{"formula": "Ag2 Mg1 S4 Si1", "sg": "I-4", "xc": "PET-MAD-S 1.6 (machine-learned potential)", "cell volume per atom [Å³ per atom]": 21.7}
{"formula": "Pt1 Rh1 Ti1", "sg": "P63/mmc", "xc": "PET-MAD-S 1.6 (machine-learned potential)", "cell volume per atom [Å³ per atom]": 14.8}
{"formula": "Sc3Ru2Pt", "sg": "P4/mmm", "xc": "hybrid DFT (HSE06)", "cell volume per atom [Å³ per atom]": 16.6}
{"formula": "Cs1 F6 Fr1 Pb2", "sg": "Fm-3m", "case": "(111)-plane biaxial strain: -1.6%", "xc": "hybrid DFT (HSE06)", "cell volume per atom [Å³ per atom]": 22.9}
{"formula": "Ag1 Cu5", "sg": "P4/mmm", "case": "uniaxial [110] strain of -0.75%", "xc": "DFT-LDA", "cell volume per atom [Å³ per atom]": 11.8}
{"formula": "Ta2 W1 Zr1", "sg": "P4/mmm", "xc": "PET-OMat-S (machine-learned potential)", "cell volume per atom [Å³ per atom]": 18.9}
{"formula": "N1 Zr2", "sg": "R-3m", "xc": "DFT-LDA", "cell volume per atom [Å³ per atom]": 15.6}
{"formula": "N1 Ti4", "sg": "Cmmm", "xc": "DFT (PBEsol)", "cell volume per atom [Å³ per atom]": 14.2}
{"formula": "As2 Lu1 Na1 O6", "sg": "R3", "xc": "WC", "cell volume per atom [Å³ per atom]": 13.1}
{"formula": "Be2 Li2 P1 Sb1", "sg": "P4mm", "xc": "hybrid DFT (HSE06)", "cell volume per atom [Å³ per atom]": 15.3}
{"formula": "Cu1 Hf1 Nb1 Ti1", "sg": "P4mm", "xc": "DFT (PBEsol)", "cell volume per atom [Å³ per atom]": 16.6}
{"formula": "TlYS2", "sg": "R3m", "xc": "DFT (r2SCAN)", "cell volume per atom [Å³ per atom]": 26.4}
{"formula": "C1 Hf1 S1 V1", "sg": "P-6m2", "xc": "r²SCAN+SOC", "cell volume per atom [Å³ per atom]": 13.0}
{"formula": "O4 S1 Sb4 Se1", "sg": "Pm", "xc": "r²SCAN+D4", "cell volume per atom [Å³ per atom]": 22.4}
{"formula": "Cu3 Nb1 S2 Te2", "sg": "Cmm2", "xc": "DFT (r2SCAN)", "cell volume per atom [Å³ per atom]": 23.5}
{"formula": "Cu2 K1 Na1 Se2", "sg": "P-3m1", "xc": "r²SCAN+D3(BJ)", "cell volume per atom [Å³ per atom]": 21.2}
{"formula": "K1 La1 O6 Ti2", "sg": "P4/mmm", "xc": "DFT (PBEsol)", "cell volume per atom [Å³ per atom]": 11.8}
{"formula": "Al2PAs", "sg": "P-4m2", "case": "at 8 GPa", "xc": "MS0", "cell volume per atom [Å³ per atom]": 20.1}
{"formula": "HfW2S6", "sg": "P-31m", "xc": "vdW-DF-C09", "cell volume per atom [Å³ per atom]": 18.2}
{"formula": "La4 Lu2 O9", "sg": "P-3m1", "xc": "MACE-MPA-0 (machine-learned potential)", "cell volume per atom [Å³ per atom]": 15.2}
{"formula": "ErZnAsO", "sg": "R-3m", "xc": "SevenNet-0 (machine-learned potential)", "cell volume per atom [Å³ per atom]": 17.4}
{"formula": "In5 Li1", "sg": "P4/mmm", "xc": "hybrid DFT (HSE06)", "remark": "doubtful: it relaxed to a cell whose proportions differ from the given one's by over 8%", "cell volume per atom [Å³ per atom]": 24.6}
{"formula": "CaScAu2Pb2", "sg": "P-3m1", "xc": "mBEEF", "cell volume per atom [Å³ per atom]": 23.9}
{"formula": "As1 Ga2 In2 Sb3", "sg": "P3m1", "case": "(0001)-plane biaxial strain: +3%", "xc": "DFT (r2SCAN)", "cell volume per atom [Å³ per atom]": 31.9}
{"formula": "Al1 In4 P4 Sb1", "sg": "Imm2", "case": "uniaxial [010] strain of +0.75%", "xc": "DFT-LDA", "cell volume per atom [Å³ per atom]": 25.4}
{"formula": "Cu2 Mg1 O2 S2 Sr2", "sg": "I4/mmm", "xc": "AM05", "cell volume per atom [Å³ per atom]": 15.3}
{"formula": "Se2 V1", "sg": "R3m", "case": "at p = 4 GPa", "xc": "rVV10", "cell volume per atom [Å³ per atom]": 19.3}
{"formula": "Al1 Ga3 Sr1", "sg": "I4mm", "xc": "OFR2", "cell volume per atom [Å³ per atom]": 20.8}
{"formula": "Mn1 O3 Sr2", "sg": "Immm", "case": "uniaxial [010] strain of +0.5%", "xc": "SevenNet-0 (machine-learned potential)", "cell volume per atom [Å³ per atom]": 15.7}
{"formula": "Ba1 Co2 F6", "sg": "P-31m", "xc": "hybrid DFT (HSE06)", "cell volume per atom [Å³ per atom]": 15.8}
{"formula": "Al1 In3 O6", "sg": "P-6m2", "case": "uniaxial [11-20] strain of +1.6%", "xc": "MACE-MPA-0 (machine-learned potential)", "cell volume per atom [Å³ per atom]": 12.7}
{"formula": "Be2 Ge1 P4 Pb1", "sg": "I-4", "xc": "MACE-MPA-0 (machine-learned potential)", "cell volume per atom [Å³ per atom]": 19.4}